First-principles data

## Na2CdZnSb2 (P21/m)
DFT-PBE results
density: 4.98 g/cm^3
signed distance to the hull of all other phases (positive above): 3 meV atom⁻¹
E_coh per atom: 1.89 eV per atom

## MoO2Cl2 (Fmm2)
DFT-PBE results
density: 2.71 g/cm^3
signed distance to the hull of all other phases (positive above): -42 meV atom⁻¹
E_coh per atom: 4.59 eV per atom
experiment: MoO2Cl2 (phase not stated): density = 3.31 g/cm³ (290 K)

## Nb9Rh (Cmcm)
DFT-PBE results
density: 8.62 g/cm^3
signed distance to the hull of all other phases (positive above): 134 meV atom⁻¹
E_coh per atom: 6.85 eV per atom
DOS(E_F): 1.24 per eV per atom

## TlMnO(OH)3 (C2)
r²SCAN+U+rVV10 results
density: 5.51 g/cm^3
signed distance to the hull of all other phases (positive above): 43 meV atom⁻¹

## LaBi2O4Br (P4/mmm)
r²SCAN+rVV10 results
density: 7.99 g/cm^3
signed distance to the hull of all other phases (positive above): -72 meV atom⁻¹
E_coh per atom: 4.95 eV per atom

## BaMnFe2O6 (C2/m)
DFT-PBE results
density: 4.66 g/cm^3
signed distance to the hull of all other phases (positive above): 91 meV atom⁻¹
E_coh per atom: 5.15 eV per atom

## KNb(CN)4 (P422)
DFT-PBEsol results
density: 2.60 g/cm^3

## CaPt (F-43m)
DFT-PBE results
density: 5.75 g/cm^3
E_coh per atom: 3.96 eV per atom

## W2Co2SiP (Cmcm)
DFT (r2SCAN) results
density: 12.81 g/cm^3
signed distance to the hull of all other phases (positive above): 126 meV atom⁻¹
E_coh per atom: 5.81 eV per atom
DOS(E_F): 0.31 per eV per atom

## LiZrRuSb (F-43m)
DFT-PBE results
density: 7.95 g/cm^3
signed distance to the hull of all other phases (positive above): -10 meV atom⁻¹
E_coh per atom: 4.93 eV per atom

## MoO3 (Pm)
r²SCAN+rVV10 results
density: 4.66 g/cm^3
signed distance to the hull of all other phases (positive above): 39 meV atom⁻¹
E_coh per atom: 5.69 eV per atom
experiment: MoO3 (orthorhombic, Pnma): cohesive energy = 2136 kJ/mol (atomization energy at 0 K); MoO3 (rhombic, Pnma): density = 4.7 g/cm³

## Tl2HfCl6 (Fm-3m)
DFT (r2SCAN) results
density: 5.24 g/cm^3
signed distance to the hull of all other phases (positive above): -91 meV atom⁻¹
E_coh per atom: 3.82 eV per atom
experiment: density = 5.25 g/cm³

## KSrNbTcO6 (F-43m)
hybrid DFT (HSE06) results
density: 5.50 g/cm^3

## CaAuAs (P6_3/mmc)
DFT (r2SCAN) results
density: 7.72 g/cm^3
signed distance to the hull of all other phases (positive above): -124 meV atom⁻¹
E_coh per atom: 3.78 eV per atom
DOS(E_F): 0.03 per eV per atom

## LaAcN3 (I2_13)
DFT (r2SCAN) results
density: 8.51 g/cm^3
signed distance to the hull of all other phases (positive above): 159 meV atom⁻¹
E_coh per atom: 5.38 eV per atom

## FeOCl (Imma)
r²SCAN+rVV10 results
density: 3.78 g/cm^3
E_coh per atom: 4.40 eV per atom
experiment: FeOCl (Pmmn): density = 3.606 g/cm³ (single crystal, X-ray density)

## Ni2ZnAl (P4/mmm)
DFT (r2SCAN) results
density: 7.47 g/cm^3
signed distance to the hull of all other phases (positive above): -2 meV atom⁻¹
E_coh per atom: 4.06 eV per atom
DOS(E_F): 0.48 per eV per atom

## CsKAg2Te2 (P-3m1)
r²SCAN+rVV10 results
density: 5.30 g/cm^3
signed distance to the hull of all other phases (positive above): -1 meV atom⁻¹
E_coh per atom: 2.93 eV per atom

## BiFeO3 (Pcca)
r²SCAN+rVV10 results
density: 6.42 g/cm^3
signed distance to the hull of all other phases (positive above): 230 meV atom⁻¹
E_coh per atom: 4.52 eV per atom
experiment: BiFeO3 (R3c): density = 8.38 g/cm³ (bulk)

## Rh3PbB (Pm-3m)
DFT (r2SCAN) results
density: 12.15 g/cm^3
signed distance to the hull of all other phases (positive above): 47 meV atom⁻¹
E_coh per atom: 5.29 eV per atom
DOS(E_F): 0.28 per eV per atom

## CsLiBr2 (P4/nmm)
DFT (r2SCAN) results
density: 3.72 g/cm^3
signed distance to the hull of all other phases (positive above): -4 meV atom⁻¹
E_coh per atom: 3.12 eV per atom

## EuNiGe (P2_1/c)
DFT (r2SCAN) results
density: 7.74 g/cm^3
signed distance to the hull of all other phases (positive above): -42 meV atom⁻¹
E_coh per atom: 4.20 eV per atom
DOS(E_F): 0.57 per eV per atom

## elpasolite Cs2NaTlF6
DFT-PBE results
density: 5.19 g/cm^3
signed distance to the hull of all other phases (positive above): -45 meV atom⁻¹
E_coh per atom: 3.60 eV per atom

## RbSrSb (P4/nmm)
DFT (r2SCAN) results
density: 3.54 g/cm^3
signed distance to the hull of all other phases (positive above): 17 meV atom⁻¹
E_coh per atom: 2.66 eV per atom

## HfTi2O (Cmmm)
DFT (r2SCAN) results
density: 8.31 g/cm^3
signed distance to the hull of all other phases (positive above): -49 meV atom⁻¹
E_coh per atom: 6.20 eV per atom
DOS(E_F): 0.48 per eV per atom

## Si(SeO3)2 (P2_1)
DFT (r2SCAN) results
density: 4.06 g/cm^3
signed distance to the hull of all other phases (positive above): 79 meV atom⁻¹
E_coh per atom: 4.37 eV per atom

## CaRuSiH (P4/nmm)
DFT (r2SCAN) results
density: 4.29 g/cm^3
signed distance to the hull of all other phases (positive above): 105 meV atom⁻¹
E_coh per atom: 4.48 eV per atom
DOS(E_F): 0.29 per eV per atom

## MnRhAs (P-62m)
r²SCAN+rVV10 results
density: 8.69 g/cm^3
signed distance to the hull of all other phases (positive above): -21 meV atom⁻¹
E_coh per atom: 4.64 eV per atom
DOS(E_F): 0.52 per eV per atom

## Na4Ga3As3O2 (P3m1), spin-paired calculation
DFT (r2SCAN) results
density: 4.13 g/cm^3
E_coh per atom: 3.27 eV per atom

## Ni7O8 (Fm-3m)
r²SCAN+U+rVV10 results
density: 6.33 g/cm^3
signed distance to the hull of all other phases (positive above): -8 meV atom⁻¹

## Pt3Al (Pm-3m)
DFT-PBE results
density: 16.89 g/cm^3
signed distance to the hull of all other phases (positive above): 16 meV atom⁻¹
E_coh per atom: 5.69 eV per atom
DOS(E_F): 0.75 per eV per atom
experiment: Pt3Al (phase not stated): density = 17.453 g/cm³ (X-ray)

## A-type La2O3
r²SCAN+rVV10 results
density: 6.66 g/cm^3
signed distance to the hull of all other phases (positive above): -453 meV atom⁻¹
E_coh per atom: 7.14 eV per atom
experiment: density = 6.51 g/cm³ (hexagonal, X-ray), cohesive energy = 7.052 eV per atom (heats of formation)